DFT results

- (10-1)-oriented Ho2Sc3Se6 surface (C2/m, monoclinic): r2SCAN+rVV10 workfunction 3.1 eV
- CaO2V (R-3m, rhombohedral): the spin-polarised Bethe-Salpeter equation (on G0W0's levels from HSE06) lowest ligand-field (d→d) transition energy in the Bethe-Salpeter approach 1.47 eV
- Cu3H2Mo2O10 (P-1, triclinic): r2SCAN+U formation energy -1.4 eV per atom
- O6Sc2Te (P42/mnm, tetragonal): TASK calculated direct–fundamental bandgap difference (TASK) 0.00 eV